Computed values

CCSD(T)//ωB97X-D3(BJ) predicts that the F⁻ + CH3CFCF3⁺ ion-pair channel of gas-phase CF3CF2CH3 under electron impact (parent molecule: 1,1,1,2,2-pentafluoropropane) (remark: not checked against measurements) has a minimum energy thermochemically required for the reaction at 0 K of 10.33 eV.
r²SCAN gives a freestanding 4.95-nm-thick (111)-oriented thin film of copper (Cu) [Fm-3m] (24 monolayers, 300 K, transport along [1-21]) (remark: not checked against measurements) a Sharvin conductance per unit width with EF shifted by -0.2 eV of 68.1 G₀/nm, a Sharvin conductance per unit width with EF shifted by -0.1 eV of 68.2 G₀/nm, a Sharvin conductance per unit width with EF shifted by +0.1 eV of 69.1 G₀/nm and a Sharvin conductance per unit width with EF shifted by +0.2 eV of 69.0 G₀/nm.
r²SCAN gives an O atom (bonded to 1 In, 1 Ga and 1 Zn; 2.76 Å from the defect) at interstitial H (charge +1; as a hydroxyl; nearest metals Zn at 2.4 Å, Zn at 2.4 Å, In at 2.7 Å, In at 3.4 Å and Ga at 3.5 Å) in amorphous phase of In-Ga-Zn-O with 2:2:1 cation stoichiometry (remark: not checked against measurements; a learned potential made the glass; without the cell's charged background, about 0.2 eV higher per unit of positive charge; with the core hole its sign may differ) an initial-state chemical shift of the O 1s binding energy from its mean in the defect-free film of -0.11 eV and an O 1s binding energy shift without final-state effects, relative to the same atom in the absence of the defect of 0.01 eV.
r²SCAN+rVV10 predicts that polar orthorhombic (Pca21) ZrO2 with Ba on 3.12% of the cation sites and compensating vacancies on 1.56% of the O sites ((111) film at -2% biaxial strain, one quasi-random Zr31BaO63 cell, single domain, axis 1 the long one and 3 along the polarization as counted from fluorite) (remark: not checked against measurements) has an elastic stiffness constant C44 of 88 GPa, an elastic stiffness constant C55 of 93 GPa and an elastic stiffness constant C66 of 122 GPa.
rev-vdW-DF2//r²SCAN+rVV10 gives the reaction triazole → C2H2N3* + H* (by N-H scission; triazole = 1,2,4-triazole) on clean Ru(0001) (A = 1.01 nm² per cell) (remark: r2SCAN+rVV10 missed its lab check on barriers) a ΔE‡ (from the adsorbed state) of 0.50 eV and a transition-state level, with the zero of energy at the separated reactants of -0.79 eV.
r²SCAN gives monoclinic (P21/c) ZrO2 with N on 3.12% of the anion sites and F on 3.12% of the anion sites (supercell of Zr32O60N2F2, σij = 0 for all components) (remark: not checked against measurements) a shortest edge length of the pseudo-cubic unit cell of 5.170 Å, an intermediate pseudocubic lattice parameter of 5.221 Å and a max(apc, bpc, cpc) of 5.341 Å.
optB88-vdW//rev-vdW-DF2 predicts that the reaction Rh(acac)(CO)2* + O* → Rh(CO)2* + CH3C(O)2CHC(CH3)O* on Rh(211) (acac: acetylacetonate) (remark: the same calculation in rev-vdW-DF2 missed its lab check) has an E_act vs. separately adsorbed reactants of 1.96 eV.
PBE0-D3(BJ) predicts that the gas-phase reaction Si(CH3)3(OCH(CH2N(CH3)2)(CH3)) → CH3CHCHN(CH3)CH3 + Si(CH3)3(OH) (remark: not checked against measurements) has a ΔH_rxn at 298 K of 39.1 kJ/mol and a ΔS at 298 K and 1 bar of 203 J/(mol K).